DFT results

formula; system; theory; remark; result
Σ59 (7-13)[11-2] symmetric tilt grain boundary in rock-salt TiN; -; LAK + Landauer transport; the same calculation in r2SCAN missed its lab check on pure metals' clean boundaries; "RA product 1.38 fΩ m²; average probability of electron reflection 62.8 %; area-normalised Landauer conductance, G/A 0.4553 ×10¹⁵ S/m²"
short-circuited IrO2(100)/ZrO2(001)/IrO2(100) capacitor with a polar Pca2_1 film and O-terminated electrodes; 8 cation planes thick, rutile IrO2 strained to fit the film, single domain, polarization counted from cubic fluorite, polarity named as it started, at the interface that the polarization points toward; r2SCAN+rVV10; "not checked against measurements; the film didn't stay uniform, so its phase and any polarization are only the starting ones; an electrode reconstructed; an interface reacted; the film reconstructed here"; "number of contacts per unit area between film Zr and electrode Ir atoms 15.0 per nm²; shortest Zr(film)–Ir(electrode) distance 2.77 Å; ⟨d⟩ of Zr(film)–Ir(electrode) contacts 3.37 Å"